compound & functional & local spin moment on Ir [μB] \\
\hline
cubic perovskite barium iridate & PBE+D3 & 0.00 \\